Calculated properties

r2SCAN meta-GGA run on ScAlGeO (R-3m) finished: a-axis lattice constant = 3.844 Å, c-axis lattice parameter = 30.43 Å, crystallographic density D_x = 4.108 g/cm3, average nearest-neighbour interatomic distance = 2.118 Å
DFT (PBE) run on Cd6S5Se (C2/m, no. 12) finished: volume per atom = 21.1 A^3/atom